Calculated properties

We ran hybrid DFT (HSE06) on a substitutional nitrogen impurity at the oxygen site complexed with a scandium vacancy defect in bixbyite Sc$_2$O$_3$ (global-minimum configuration found for each charge state) (remark: an unsure charge correction; not checked against measurements) and found that its relaxation volume at charge +4, Fermi level at the top of the valence band is 11.8 Å³ and its relaxation volume (charge state +4, electron reservoir at the CBM) is 17.1 Å³. When the wet-etch step in which aqueous HF$_2$⁻ breaks the Sn-O bond of the SnO cluster model Sn(OH)-OSnOH (1 M etchant, 3 more waters treated explicitly, bond from the metal to the incoming group forms first) is calculated with r²SCAN-D4/SMD//B3LYP-D4 (remark: this method missed its lab check; no saddle was found, so a constrained structure stands in for it; includes the metal's uptake of water; the metal may hold too few waters; forms with a further bridge, which can be much lower, were left out), the free energy of the third transition state (Sn-O bond breaking) with respect to the isolated reactants at 25 °C is -95.5 kJ mol⁻¹.